Simulation summary

- o-HfO₂ (Pca2₁, #29), O self-interstitial, net spin 0 μB at charge +2 and 1 μB at charge +1, in a metastable form at charge +2: HSE (remark: one charge is never the lowest (negative U); the host itself traps this carrier about as well) (+2/+1) charge transition level above the VBM 0.35 eV, (+2/+1) charge transition level below the CBM 5.73 eV
- ordered Hf₀.₅Zr₀.₅O₂ (P1̄, #2), O-site Br, an ordered alloy, on the 2i site with 1 Hf + 2 Zr + 1 O neighbours at a mean 2.20 Å: DD-RSH-CAM (remark: a lower state may be missing; this method missed its lab check) (+3/+1) charge transition level above the VBM 1.68 eV, (+3/+1) charge transition level below the CBM 4.84 eV
- beta-Ga₂O₃, Ga-site Cd, on the Ga site with 6 O neighbours at a mean 2.00 Å, net spin 1 μB at charge 0 and 0 μB at charge -1: r²SCAN (remark: this method missed its lab check) acceptor ionization energy (0/-1) 0.48 eV, (0/-1) charge transition level below the CBM 2.54 eV